Simulation summary

DFT-HSE06 predicts that SrLa [P-3m1] (with the lattice vectors of CaLa) has a calculated VBM–CBM gap of 0.00 eV.

DFT-PBEsol gives Rb2LiYBr6 elpasolite a cell volume per atom of 31.8 Å³ per atom.

PBEsol+DMFT predicts that PdPtNi2 [P4/mmm] (on the lattice of FePtNi2) has a maximum long-time d-shell magnetic moment in the paramagnetic phase of 0.354 Bohr magnetons, a maximum equal-time d-shell moment of 1.048 Bohr magnetons and a quasiparticle mass enhancement of 1.843.

DFT-HSE06 predicts that BaLaAgS3 [Cmcm] has a unit-cell edge length a of 4.248 Å, a cell length b of 13.80 Å, a cell length c of 10.80 Å, a mass density of 5.041 g/cc and a mean nearest-neighbour (NN) spacing of 2.702 Å.

DFT-r2SCAN predicts that Ni2Si [Pmmn] has a λ of 0.195 and a conduction-electron mean free path at room temperature of 12.69 nm.

M08-HX predicts that BaO [P63/mmc] has a calculated Eg^dir of 4.973 eV. In the lab, BaO (NaCl type, Fm-3m) shows a smallest direct gap of 3.98 eV (single crystal, 2 K, direct gap at X point).

G0W0+BSE gives BaSrAl4O8 [P-31m] a BSE refractive index at 589 nm of 1.757.

vdW-DF-C09 gives rock-salt CdS [Fm-3m] (+4.5% uniaxial strain along [001]) a minimum optical phonon frequency ω_min at the Γ point (imaginary modes negative) of 31.85 1/cm.

PET-OMat-S (machine-learned potential) gives Sr4IrAu [P4/mmm] (remark: without LO-TO splitting) a highest phonon wavenumber at q = 0 (without LO–TO splitting) of 142 1/cm.

DFT-HSE06 predicts that YAuO2 [P63/mmc] has a calculated Eg^dir of 3.650 eV.

PET-OMAD-S (machine-learned potential) gives RuW3CN3 [P-6m2] a cell volume per atom of 10.1 Å³ per atom.

MACE-MPA-0 (machine-learned potential) predicts that WMoRh6 [P-6m2] has a cell volume per atom of 14.3 Å³ per atom.

DFT-PBEsol predicts that PbCdSnTe3 [P3m1] has an E_f of -0.30 eV per atom.

SevenNet-l3i5 (machine-learned potential) gives TiMoGe2Si2 [Amm2] (remark: without LO-TO splitting) a highest phonon wavenumber at q = 0 (without LO–TO splitting) of 366 1/cm.

PET-OMat-S (machine-learned potential) predicts that NaScTe2 [R-3m] has a C44 of 16.63 GPa, a νH of 0.257, a longitudinal sound velocity vl (polycrystalline) of 3.526 km/s, a polycrystalline transverse sound velocity of 2.016 km/s and a Debye temperature from elastic wave velocities of 216.1 K.

DFT-PBEsol predicts that ilmenite-type ZnTiO3 [R-3] (+1.5% uniaxial strain along [0001]) has a cell volume per atom of 10.3 Å³ per atom.

PET-OMat-S (machine-learned potential) gives Ba4AsI5 [C2/m] (on the lattice of Pb4AsI5) (remark: without LO-TO splitting) a highest phonon wavenumber at q = 0 (without LO–TO splitting) of 156 1/cm.

DFT-HSE06 gives HfNb2Pt [P42/mmc] an electronic density of states near the Fermi level (within about 0.2 eV) of 0.479 states/eV per atom.

DFT-r2SCAN predicts that Ca4Sn2Te3Se3 [C2/m] has a cell volume per atom of 29.7 Å³ per atom.

PET-OMat-S (machine-learned potential) predicts that BaMnGe [P4/nmm] ((100) plane strained biaxially by -2%) (remark: without LO-TO splitting) has a highest phonon wavenumber at q = 0 (without LO–TO splitting) of 249 1/cm.

DFT-PBEsol gives Na2HfWO6 [R-3] a calculated Eg^dir of 2.466 eV.

DFT-PBEsol gives In2GaAsP2 [Imm2] a cell volume per atom of 24.4 Å³ per atom.

DFT (LDA) gives Ni2AgAl3 [Cmmm] (remark: without LO-TO splitting) a highest phonon wavenumber at q = 0 (without LO–TO splitting) of 356 1/cm.

SevenNet-l3i5 (machine-learned potential) predicts that PdAu4Sn [C2/m] ((010) plane strained biaxially by +2.25%) (remark: without LO-TO splitting) has a highest phonon wavenumber at q = 0 (without LO–TO splitting) of 116 1/cm.